We ran r²SCAN on an O atom (bonded to 2 In and 1 Zn; 3.52 Å from the defect) at an O vacancy holding one H (charge -1; as H on metal; the missing O was bonded to 3 In and 1 Zn; nearest metals Zn at 1.5 Å, Zn at 1.7 Å, Zn at 1.8 Å, Zn at 2.4 Å and Zn at 3.2 Å) in InGaZnO₄ (amorphous) (remark: such values missed their lab check; a learned potential made the glass; metals trap two of the electrons, and in HSE06 such forms are almost never as stable as charge +1; includes a lasting rearrangement of the glass) and found that its ¹⁷O C_Q is 4.72 MHz and its η (EFG) is 0.62.